{"formula": "Si-H oxidation in Si(OSiH3)2(SiH3)-H by aqueous ClO⁻ (Si native oxide cluster model)", "case": "stepwise oxidation mechanism, 3 additional explicit waters, etchant concentration 1 mol/L", "xc": "ωB97M-V/SMD//B3LYP-D4", "remark": "this method missed its lab check", "electronic energy of the reactant complex relative to the separated reactants [kJ/mol]": -40.2, "electronic energy of the intermediate relative to the separated reactants (adduct) [kJ/mol]": -59.1, "electronic energy of the second transition state relative to the separated reactants (H-O forms, Si-H breaks and O-Cl breaks) [kJ/mol]": -10.5, "electronic energy of the product complex relative to the separated reactants [kJ/mol]": -496.2}
{"formula": "amorphous indium zinc oxide with an atomic In:Zn ratio of 5:1", "case": "In atom (bonded to 6 O at 2.08 to 2.58 Å), quenched structure 7, no defects", "xc": "HSE06 on r2SCAN geometries", "remark": "such values missed their lab check, which had only other elements; a learned potential made the glass", "quadrupole coupling C_Q of ¹¹⁵In [MHz]": -266}